{"formula": "Co3NiSi4", "sg": "R3", "xc": "r2SCAN meta-GGA", "N(E) within ~0.4 eV of EF [states/eV per atom]": 0.333}